crystal & symmetry & case & functional & result \\
\hline
TiO & Pm$\bar{3}$m & - & r2SCAN & calculated band gap 0.00 eV \\
ZnGa2As2 & P3m1 & - & r2SCAN+rVV10 & formation energy -0.32 eV/atom \\
Ba$_{2}$NiPdO$_{5}$ & C2/m & - & r2SCAN+U & calculated least direct gap 0.18 eV \\
As4Se3S3 & P31m & - & optB86b-vdW & volume 25.6 Å³/atom \\
Sc$_{6}$Ir$_{2}$B & Immm & - & r2SCAN & volume 18.8 Å³/atom \\
YbYI$_{5}$ & P2$_{1}$/c & - & r2SCAN+rVV10 & volume 40.4 Å³/atom \\
NbFe$_{2}$AlC$_{2}$ & P6$_{3}$/mmc & double counting: fixed, bands: pbesol, kelvin: 600 & PBEsol+DMFT at 600 K with a fixed double counting & magnetic ions' share of the states at the poorer edge of the gap by DMFT, taken as 0 if there is no gap or a wide band sets it 0.00 % \\
Sc$_{2}$V$_{3}$Sb$_{4}$ & Cm & - & r2SCAN+rVV10 & volume 21.9 Å³/atom \\
Lu$_{4}$FeCo$_{3}$C$_{4}$ & P$\bar{4}$m2 & - & PBEsol & bulk modulus 158 GPa \\
Co$_{4}$CuC$_{4}$ & P$\bar{3}$m1 & - & r2SCAN & formation energy 0.04 eV/atom \\
NaSr$_{2}$LaFe$_{2}$Os$_{2}$O$_{12}$ & P4/mmm & - & r2SCAN+U & density 7.07 g/cm³; energy above competing phases 45 meV/atom \\
CrSiTe$_{3}$ & R$\bar{3}$ & - & r2SCAN+rVV10 & shear modulus 19 GPa; Young's modulus 48 GPa \\